Calculated properties

crystal & method & remark & result \\
\hline
dissociation of adsorbed PF into adsorbed F and P on Si-terminated CoSi2(111) & RPBE//rev-vdW-DF2 & - & activation barrier from the adsorbed reactant 0.41 eV \\
dissociation of adsorbed SiBr(CH3)3 into adsorbed Si(CH3)3 and Br on W(110) & rev-vdW-DF2 & this method missed its lab check & activation barrier from the adsorbed reactant 0.30 eV; energy of the transition state relative to the gas-phase reactant -0.47 eV \\